DFT results

compound, symmetry, functional, result
monoclinic K₂UMoO₆(IO₃)₂, P2₁/c, r2SCAN, electron density-of-states effective mass 24 m₀; effective conduction band density of states (300 K) 3e+21 cm⁻³; gap to the next-higher conduction band 0.00 eV; hole mass 5.4 m₀; density of states effective mass of holes 6.5 m₀; effective density of states for holes at T = 300 K 4.2e+20 cm⁻³
orthorhombic AgAuF₄ (silver tetrafluoroaurate), Fddd, r2SCAN, electron density-of-states effective mass 11 m₀; effective conduction band density of states (300 K) 8.9e+20 cm⁻³; gap to the next-higher conduction band 0.00 eV; hole mass 7.1 m₀; density of states effective mass of holes 8.8 m₀; effective density of states for holes at T = 300 K 6.6e+20 cm⁻³
tetragonal Rb₂AuBr₅, I4mm, r²SCAN+rVV10, electron density-of-states effective mass 3.2 m₀; effective conduction band density of states (300 K) 1.5e+20 cm⁻³; gap to the next-higher conduction band 2.54 eV; hole mass 1.1 m₀; density of states effective mass of holes 4.5 m₀; effective density of states for holes at T = 300 K 2.4e+20 cm⁻³
tetragonal ScSnTaO₆, P4₂nm, r2SCAN, electron density-of-states effective mass 1.2 m₀; effective conduction band density of states (300 K) 3.2e+19 cm⁻³; gap to the next-higher conduction band 1.03 eV; hole mass 1.9 m₀; density of states effective mass of holes 1.9 m₀; effective density of states for holes at T = 300 K 6.4e+19 cm⁻³
YVW2O8, P2/c, r²SCAN+U, electron density-of-states effective mass 3.6 m₀; effective conduction band density of states (300 K) 1.7e+20 cm⁻³; spacing of the two lowest conduction bands in the spin channel of the CBM 0.00 eV; exchange splitting between the conduction band minima of the two spin channels 1.13 eV; hole mass 4.3 m₀; density of states effective mass of holes 2.9 m₀
rhombohedral Na₃Y₃US₈, R3̄m, r2SCAN, electron density-of-states effective mass 9.4 m₀; effective conduction band density of states (300 K) 7.2e+20 cm⁻³; spacing of the two lowest conduction bands in the spin channel of the CBM 0.14 eV; hole mass 23 m₀; density of states effective mass of holes 13 m₀; effective density of states for holes at T = 300 K 1.2e+21 cm⁻³
triclinic C₁₈H₁₈Br₂O₁₀, P1̄, r²SCAN+rVV10, electron density-of-states effective mass 7.1 m₀; effective conduction band density of states (300 K) 4.8e+20 cm⁻³; gap to the next-higher conduction band 0.22 eV; hole mass 5.3 m₀; density of states effective mass of holes 8.2 m₀; effective density of states for holes at T = 300 K 5.9e+20 cm⁻³
Cs2NaCrI6, P-3m1, r²SCAN+U+rVV10, electron density-of-states effective mass 4.7 m₀; effective conduction band density of states (300 K) 2.6e+20 cm⁻³; spacing of the two lowest conduction bands in the spin channel of the CBM 0.14 eV; hole mass 1.1 m₀; density of states effective mass of holes 1.2 m₀; effective density of states for holes at T = 300 K 3.1e+19 cm⁻³
LaTbS3, Pnma, r2SCAN, electron density-of-states effective mass 0.46 m₀; effective conduction band density of states (300 K) 7.9e+18 cm⁻³; gap to the next-higher conduction band 0.48 eV; hole mass 1.0 m₀; density of states effective mass of holes 2.3 m₀; effective density of states for holes at T = 300 K 8.9e+19 cm⁻³
monoclinic Ca₂PbVCl₈, P2/m, r²SCAN+U+rVV10, electron density-of-states effective mass 3.8 m₀; effective conduction band density of states (300 K) 1.8e+20 cm⁻³; spacing of the two lowest conduction bands in the spin channel of the CBM 0.00 eV; density of states effective mass of holes 20 m₀; effective density of states for holes at T = 300 K 2.2e+21 cm⁻³; energy separation to the next valence band of the same spin 0.01 eV
hexagonal Ba₃Mn₂TiO₉, P6₃/mmc, r²SCAN+U, electron density-of-states effective mass 13 m₀; effective conduction band density of states (300 K) 1.2e+21 cm⁻³; spacing of the two lowest conduction bands in the spin channel of the CBM 0.00 eV; hole mass 2.1 m₀; density of states effective mass of holes 1.9 m₀; effective density of states for holes at T = 300 K 6.5e+19 cm⁻³
monoclinic InGa₂PaCl₈, P2/m, r²SCAN+rVV10, electron density-of-states effective mass 25 m₀; effective conduction band density of states (300 K) 3.2e+21 cm⁻³; gap to the next-higher conduction band 0.18 eV; hole mass 6.0 m₀; effective mass of holes within the layers 4.9 m₀; density of states effective mass of holes 8.7 m₀